[r²SCAN] amorphous InGaZnO4 (cooled at 270 K/ps), In atom (bonded to 6 O; 2.37 Å from the defect) at an O vacancy (charge 0; the missing O was bonded to 1 In, 1 Ga and 2 Zn; nearest metals Zn at 1.7 Å, Zn at 1.7 Å, Ga at 1.7 Å, In at 2.4 Å and In at 3.4 Å) (remark: not checked against measurements; a learned potential made the glass; includes a lasting rearrangement of the glass; with the core hole its sign may differ): initial-state In 1s core-level binding energy shift relative to the In average in the defect-free film = 0.07 eV, ΔEB(In 1s, initial state) with respect to the same site in the defect-free cell = -0.14 eV